Simulation summary

## rock-salt titanium nitride
GFN1-xTB (tight binding) results
shear modulus (Hill average): 101.3 GPa
Young's modulus (Hill average): 265.7 GPa
elastic constant C11: 369.2 GPa
elastic constant C12: 167.2 GPa
elastic constant C44: 101.5 GPa
Poisson's ratio (Hill average): 0.311
experiment: shear modulus = 173 GPa (Brillouin scattering), Young's modulus = 450 GPa (298 K), C11 = 625 GPa (cubic), C12 = 165 GPa (cubic), C44 = 163 GPa (cubic), Poisson's ratio = 0.25

## La-Pt-Ni-Pd compound La$_{2}$Pt$_{8}$NiPd [No. 187]
PET-OMat-S (machine-learned potential) results
shear modulus (Hill average): 72.19 GPa
Young's modulus (Hill average): 189.1 GPa
highest zone-centre vibration of the computed cell: 255.7 cm⁻¹
energy of mixing from LaPt4Ni and LaPt4Pd in the P6/mmm structure: 14.13 meV/atom
Poisson's ratio (Hill average): 0.310
longitudinal speed of sound in a polycrystal: 4.181 km/s

## Co-Cu compound Co$_{3}$Cu$_{5}$ [No. 166]
MEAM (force field) results
shear modulus (Hill average): 62.06 GPa
Young's modulus (Hill average): 167.0 GPa
elastic constant C11: 281.6 GPa
elastic constant C12: 134.9 GPa
elastic constant C13: 128.8 GPa
elastic constant C33: 275.5 GPa

## Co-Ag-Cu compound CoAg$_{3}$Cu$_{2}$ [No. 156]
EAM (force field) results
shear modulus (Hill average): 38.25 GPa
Young's modulus (Hill average): 103.9 GPa
elastic constant C11: 186.3 GPa
elastic constant C12: 93.90 GPa
elastic constant C13: 83.93 GPa
elastic constant C33: 199.3 GPa

## CoNi4Cu [P4/mmm]
SevenNet-l3i5 (machine-learned potential) results
shear modulus (Hill average): 82.56 GPa
Young's modulus (Hill average): 218.4 GPa
elastic constant C11: 350.1 GPa
elastic constant C12: 99.65 GPa
elastic constant C13: 171.1 GPa
elastic constant C33: 262.7 GPa

## In$_{2}$Sb$_{2}$S$_{3}$Te$_{3}$ [No. 160]
PET-OMAD-S+D3(BJ) (machine-learned potential) results
shear modulus (Hill average): 21.79 GPa
Young's modulus (Hill average): 57.15 GPa
elastic constant C11: 88.22 GPa
elastic constant C12: 39.77 GPa
elastic constant C13: 35.88 GPa
elastic constant C33: 62.75 GPa

## PtAl4Si [R-3m]
MACE-MPA-0 (machine-learned potential) results
shear modulus (Hill average): 35.51 GPa
Young's modulus (Hill average): 94.74 GPa
elastic constant C11: 141.3 GPa
elastic constant C12: 77.35 GPa
elastic constant C13: 65.22 GPa
elastic constant C33: 158.3 GPa

## Ag-Cu-Au compound Ag$_{10}$CuAu$_{3}$ [No. 6]
EAM (force field) results
shear modulus (Hill average): 32.29 GPa
Young's modulus (Hill average): 88.50 GPa
highest zone-centre vibration of the computed cell: 179.6 cm⁻¹
energy of mixing from Ag5Cu2 and Ag5Au2 in the R-3m structure: -20.69 meV/atom
Poisson's ratio (Hill average): 0.370
longitudinal speed of sound in a polycrystal: 3.569 km/s

## NaAgAl2Se4 [I-4]
MACE-MPA-0+D3(BJ) (machine-learned potential) results
shear modulus (Hill average): 8.41 GPa
Young's modulus (Hill average): 23.69 GPa
highest zone-centre vibration of the computed cell: 368.6 cm⁻¹
Poisson's ratio (Hill average): 0.409
longitudinal speed of sound in a polycrystal: 3.618 km/s
transverse speed of sound in a polycrystal: 1.418 km/s

## Nb2Mn3Si [P63/mmc]
PET-OMat-S (machine-learned potential) results
shear modulus (Hill average): 86.59 GPa
Young's modulus (Hill average): 223.2 GPa
elastic constant C11: 285.7 GPa
elastic constant C12: 129.7 GPa
elastic constant C13: 106.2 GPa
elastic constant C33: 327.7 GPa

## strontium calcium gold nitride (SrCaAuN) [No. 63]
GGA-PBEsol results
shear modulus (Hill average): 33.17 GPa
Young's modulus (Hill average): 83.71 GPa
Poisson's ratio (Hill average): 0.262
longitudinal speed of sound in a polycrystal: 3.916 km/s
transverse speed of sound in a polycrystal: 2.225 km/s
elastic Debye temperature: 267.0 K

## mercury zinc sulfide (HgZn$_{2}$S$_{3}$) [No. 25]
GGA-PBEsol results
shear modulus (Hill average): 26.61 GPa
Young's modulus (Hill average): 71.07 GPa
Poisson's ratio (Hill average): 0.335

## Fe-Ga-Sn compound Fe$_{10}$GaSn$_{5}$ [No. 71]
SevenNet-l3i5 (machine-learned potential) results
remark: doubtful: it relaxed to a cell whose proportions differ from the given one's by over 8%
shear modulus (Hill average): 31.07 GPa
Young's modulus (Hill average): 86.27 GPa
highest zone-centre vibration of the computed cell: 252.1 cm⁻¹
energy of mixing from Fe5Ga3 and Fe5Sn3 in the Cmmm structure: 0.446 meV/atom
Poisson's ratio (Hill average): 0.388
longitudinal speed of sound in a polycrystal: 4.437 km/s

## Nb-Rh compound Nb$_{4}$Rh [No. 166]
PET-OMat-S (machine-learned potential) results
shear modulus (Hill average): 61.40 GPa
Young's modulus (Hill average): 166.1 GPa
elastic constant C11: 265.3 GPa
elastic constant C12: 150.4 GPa
elastic constant C13: 147.2 GPa
elastic constant C33: 265.7 GPa

## HfZr2Ru3Ge2Si [Amm2]
MACE-MPA-0 (machine-learned potential) results
shear modulus (Hill average): 88.23 GPa
Young's modulus (Hill average): 232.1 GPa
highest zone-centre vibration of the computed cell: 386.5 cm⁻¹
Poisson's ratio (Hill average): 0.315
longitudinal speed of sound in a polycrystal: 5.872 km/s
transverse speed of sound in a polycrystal: 3.049 km/s

## Sr-Mg-Pd compound SrMg$_{5}$Pd$_{2}$ [No. 71]
SevenNet-0 (machine-learned potential) results
shear modulus (Hill average): 17.23 GPa
Young's modulus (Hill average): 45.93 GPa
Poisson's ratio (Hill average): 0.333
longitudinal speed of sound in a polycrystal: 4.258 km/s
transverse speed of sound in a polycrystal: 2.131 km/s
elastic Debye temperature: 250.0 K